{"compound": "monoclinic gallium(III) sulfide", "space_group": "Cc", "system": "carriers: holes", "method": "HSE06 with spin-orbit coupling where it matters, at 300 K", "hole density-of-states effective mass (HSE06) [m_0]": 2.75}
{"compound": "Sr3PbSe4", "space_group": "Pm-3m", "system": "carriers: holes", "method": "HSE06 with spin-orbit coupling where it matters, at 300 K", "hole density-of-states effective mass (HSE06) [m_0]": 0.13}
{"compound": "BeB12N2", "space_group": "R-3m", "method": "HSE06 with spin-orbit coupling where it matters, at 300 K", "hole density-of-states effective mass (HSE06) [m_0]": 1.24}
{"compound": "Cu2MgSiTe4", "space_group": "I-42m", "system": "carriers: holes", "method": "HSE06 with spin-orbit coupling where it matters, at 300 K", "hole density-of-states effective mass (HSE06) [m_0]": 0.59}
{"compound": "Cu2MgSiSe4", "space_group": "I-42m", "method": "HSE06 with spin-orbit coupling where it matters, at 300 K", "hole density-of-states effective mass (HSE06) [m_0]": 0.82}
{"compound": "Mg3ZnBeTe5", "space_group": "P21", "system": "carriers: holes", "method": "HSE06 with spin-orbit coupling where it matters, at 300 K", "hole density-of-states effective mass (HSE06) [m_0]": 0.80}
{"compound": "Cu2CdGeSeS3", "space_group": "Cm", "method": "HSE06 with spin-orbit coupling where it matters, at 300 K", "hole density-of-states effective mass (HSE06) [m_0]": 1.06}
{"compound": "MgAl4As4Te", "space_group": "P21", "system": "carriers: holes", "method": "HSE06 with spin-orbit coupling where it matters, at 300 K", "hole density-of-states effective mass (HSE06) [m_0]": 0.58}
{"compound": "SrMgSbCl", "space_group": "P4/nmm", "method": "HSE06 with spin-orbit coupling where it matters, at 300 K", "hole density-of-states effective mass (HSE06) [m_0]": 1.12}
{"compound": "ZnBe3Se4", "space_group": "Pmn21", "system": "carriers: holes", "method": "HSE06 with spin-orbit coupling where it matters, at 300 K", "hole density-of-states effective mass (HSE06) [m_0]": 0.59}
{"compound": "BaCa2Pb4S7", "space_group": "C2/m", "system": "carriers: holes", "method": "HSE06 with spin-orbit coupling where it matters, at 300 K", "hole density-of-states effective mass (HSE06) [m_0]": 0.55}
{"compound": "chalcopyrite GaAlAs2", "method": "HSE06 with spin-orbit coupling where it matters, at 300 K", "hole density-of-states effective mass (HSE06) [m_0]": 0.74}
{"compound": "CdAl2Te4", "space_group": "Pc", "method": "HSE06 with spin-orbit coupling where it matters, at 300 K", "hole density-of-states effective mass (HSE06) [m_0]": 0.69}
{"compound": "CdBeSe2", "space_group": "Cc", "method": "HSE06 with spin-orbit coupling where it matters, at 300 K", "hole density-of-states effective mass (HSE06) [m_0]": 0.73}
{"compound": "MgBe2Se3", "space_group": "Imm2", "method": "HSE06 with spin-orbit coupling where it matters, at 300 K", "hole density-of-states effective mass (HSE06) [m_0]": 0.77}
{"compound": "MgBe3Te4", "space_group": "Pmn21", "system": "carriers: holes", "method": "HSE06 with spin-orbit coupling where it matters, at 300 K", "hole density-of-states effective mass (HSE06) [m_0]": 0.46}